DFT (PBEsol) predicts that a neutral bismuth vacancy (VBi) in monoclinic BiTl₂LaSe₄ [P2/m, #10] (supercell size: 32 atoms, reference: pure elements) has a defect formation energy of 2.94 eV.